DFT results

r2SCAN run on Ti₂ZrCN₂ (space group I4/mmm), (110) plane strained biaxially by -3% finished: electronic DOS in a window of about ±0.2 eV centered on the Fermi energy = 0.351 states/eV per atom, strain energy per atom = 42.46 meV/atom, mean biaxial stress (tension positive) = -22.46 GPa
WC run on Rh-Cd compound RhCd₂ (space group P4/mmm), (001) plane strained biaxially by -0.8% finished: electronic DOS in a window of about ±0.2 eV centered on the Fermi energy = 0.338 states/eV per atom, average Fermi velocity = 7.776 10⁵ m/s, strain energy per atom = 1.133 meV/atom, mean biaxial stress (tension positive) = -1.123 GPa
PW91 run on Ta-W compound TaW (space group Cmm2) finished: electronic DOS in a window of about ±0.2 eV centered on the Fermi energy = 0.717 states/eV per atom
r2SCAN run on Ni-Pt compound Ni₃Pt (space group Pm3̄m), using the Ni₃Fe cell parameters finished: electronic DOS in a window of about ±0.2 eV centered on the Fermi energy = 1.185 states/eV per atom, spin polarization ratio near the Fermi energy = -73.71 %, largest local magnetic moment (spin contribution) = 0.765 μ_B
LAK run on cobalt platinum silicide Co₃PtSi₄ (space group R3), uniaxial ε_[0001] = +2%, ε⊥ = 0 finished: electronic DOS in a window of about ±0.2 eV centered on the Fermi energy = 0.440 states/eV per atom
AM05 run on zirconium molybdenum nitride ZrMoN₂ (space group P4/mmm) finished: electronic DOS in a window of about ±0.2 eV centered on the Fermi energy = 0.615 states/eV per atom, average Fermi velocity = 5.113 10⁵ m/s
vdW-DF-C09 run on Ta₂AsP (space group Imm2), (001) plane strained biaxially by -1% finished: electronic DOS in a window of about ±0.2 eV centered on the Fermi energy = 0.137 states/eV per atom, strain energy per atom = 3.804 meV/atom, mean biaxial stress (tension positive) = -3.736 GPa
PBE run on Ag-Cu-Al compound AgCuAl₂ (space group P4mm), uniaxial strain ∥ [100]: -1.5% finished: electronic DOS in a window of about ±0.2 eV centered on the Fermi energy = 0.367 states/eV per atom
PBEsol run on hafnium vanadium oxide HfVO₄ (space group R3̄m) finished: electronic DOS in a window of about ±0.2 eV centered on the Fermi energy = 0.501 states/eV per atom, spin polarization ratio near the Fermi energy = 100 %, largest local magnetic moment (spin contribution) = 1.076 μ_B
RPBE run on nickel silver germanide Ni₂AgGe (space group Fm3̄m) finished: electronic DOS in a window of about ±0.2 eV centered on the Fermi energy = 0.662 states/eV per atom, average Fermi velocity = 5.035 10⁵ m/s
r2SCAN+D3(BJ) run on GaSe (gallium selenide) (space group F4̄3m) finished: electronic DOS in a window of about ±0.2 eV centered on the Fermi energy = 0.745 states/eV per atom, average Fermi velocity = 4.224 10⁵ m/s, ΔE (vs. P6̄m2 phase) = 490.9 meV/atom
LDA run on Ge₂Ga₂Te₅ (space group P3̄m1), (0001) plane strained biaxially by +1.2% (remark: doubtful) finished: electronic DOS in a window of about ±0.2 eV centered on the Fermi energy = 0.362 states/eV per atom, strain energy per atom = 2.001 meV/atom
PBEsol run on Ti-Ta-Ru compound Ti₂TaRu₃ (space group P4/mmm) (remark: doubtful) finished: electronic DOS in a window of about ±0.2 eV centered on the Fermi energy = 0.581 states/eV per atom
LDA run on CdGeP2 (space group R3m), +3% biaxial strain in the (0001) plane, other dimensions held finished: electronic DOS in a window of about ±0.2 eV centered on the Fermi energy = 0.260 states/eV per atom, strain energy per atom = 18.53 meV/atom, mean biaxial stress (tension positive) = 4.202 GPa
PBE run on IrCoAl4 (space group Cmmm), +1.5% uniaxial strain along [100], other dimensions held finished: electronic DOS in a window of about ±0.2 eV centered on the Fermi energy = 0.420 states/eV per atom
GFN1-xTB (tight binding) run on niobium tungsten sulfide NbWS₄, two-dimensional (2D) nanosheet, +1.2% in-plane biaxial strain finished: electronic DOS in a window of about ±0.2 eV centered on the Fermi energy = 0.850 states/eV per atom, strain energy per atom = 3.175 meV/atom, average in-plane stress σ2D (+ tensile, − compressive) = 1.137 N/m
PBE run on LuAuGe (space group P63mc), +1% uniaxial strain along [0001] (remark: doubtful) finished: electronic DOS in a window of about ±0.2 eV centered on the Fermi energy = 0.150 states/eV per atom
AM05 run on B2 CoFe (space group Pm-3m) finished: electronic DOS in a window of about ±0.2 eV centered on the Fermi energy = 0.675 states/eV per atom, average Fermi velocity = 3.993 10⁵ m/s, spin polarization ratio near the Fermi energy = -53.81 %, largest local magnetic moment (spin contribution) = 2.746 μ_B; vs measured: ordered moment 3.05 μB (ordered CsCl type, for Fe, approximate)
LDA (VWN) run on PtAg (space group P-6m2) finished: electronic DOS in a window of about ±0.2 eV centered on the Fermi energy = 0.391 states/eV per atom, average Fermi velocity = 8.697 10⁵ m/s
PBEsol run on C40 tantalum digermanide, (0001) plane strained biaxially by +1.5% finished: electronic DOS in a window of about ±0.2 eV centered on the Fermi energy = 0.371 states/eV per atom, strain energy per atom = 7.609 meV/atom, mean biaxial stress (tension positive) = 5.105 GPa
r2SCAN run on Heusler Ni₂MnSn (space group Fm3̄m) finished: electronic DOS in a window of about ±0.2 eV centered on the Fermi energy = 0.504 states/eV per atom, average Fermi velocity = 5.785 10⁵ m/s, spin polarization ratio near the Fermi energy = -23.24 %, largest local magnetic moment (spin contribution) = 3.844 μ_B
PW91 run on titanium tin selenide TiSnSe₄, two-dimensional (2D) nanosheet, +0.75% in-plane biaxial strain (remark: doubtful) finished: electronic DOS in a window of about ±0.2 eV centered on the Fermi energy = 0.228 states/eV per atom
PBEsol run on Y-Pd-In-Sn compound Y₂PdInSn₄ (space group P4/mmm) finished: electronic DOS in a window of about ±0.2 eV centered on the Fermi energy = 0.483 states/eV per atom
PBE run on Ru-Co-Cu compound Ru₂CoCu (space group Pmmm) (remark: doubtful) finished: electronic DOS in a window of about ±0.2 eV centered on the Fermi energy = 1.367 states/eV per atom, average Fermi velocity = 2.989 10⁵ m/s
PBEsol run on HfN (hafnium nitride) (space group P6₃/mmc), uniaxial strain ∥ [0001]: +2.4% finished: electronic DOS in a window of about ±0.2 eV centered on the Fermi energy = 0.282 states/eV per atom, strain energy per atom = 10.17 meV/atom, longitudinal stress in uniaxial tension (+) or compression (−) = 11.74 GPa
r2SCAN run on PbCaNb2O6 (space group P4/mmm) finished: electronic DOS in a window of about ±0.2 eV centered on the Fermi energy = 0.295 states/eV per atom
PBE run on VBO₃ (vanadium borate) (space group R3̄c), using the AlBO₃ cell parameters finished: electronic DOS in a window of about ±0.2 eV centered on the Fermi energy = 0.341 states/eV per atom, spin polarization ratio near the Fermi energy = 100 %, G_Hill = 111.6 GPa, E_Hill = 297.5 GPa, elastic stiffness coefficient c11 = 524.3 GPa, elastic stiffness coefficient c12 = 259.1 GPa
optB88-vdW run on tantalum platinum sulfide TaPtS₄ (space group P2/m), P = 1 GPa finished: electronic DOS in a window of about ±0.2 eV centered on the Fermi energy = 0.572 states/eV per atom
PBEsol run on LiPd2Sn (space group Fm-3m) finished: electronic DOS in a window of about ±0.2 eV centered on the Fermi energy = 0.398 states/eV per atom, average Fermi velocity = 8.677 10⁵ m/s
PW91 run on Nb-Mo-Pt-Al compound Nb₃Mo₃PtAl (space group R3) finished: electronic DOS in a window of about ±0.2 eV centered on the Fermi energy = 1.227 states/eV per atom
PBE run on Au4Cu (space group R-3m), on the lattice of Au4Ag finished: electronic DOS in a window of about ±0.2 eV centered on the Fermi energy = 0.304 states/eV per atom
SCAN run on Ba-Li compound BaLi₂ (space group P6/mmm), using the BaAu₂ cell parameters finished: electronic DOS in a window of about ±0.2 eV centered on the Fermi energy = 0.667 states/eV per atom, average Fermi velocity = 4.258 10⁵ m/s